rev-vdW-DF2 gives the band of the bend of OH bonded to Ga and Si (one mode per cell) at the reacting site before the step Ga-O-H* + HfCl4 → Ga-O-HfCl3* + HCl (earlier: GaMe3 binds at O-H and loses Me as CH4, then H2O replaces the grafted group's Me with OH, releasing CH4 (twice)) on low-cristobalite SiO2(101) (single-silanol coverage: 4.9 nm⁻²) (lateral cell size 1.6 nm²) (remark: not checked against measurements) an infrared intensity (per cell, field normal to the surface) of 87 km/mol.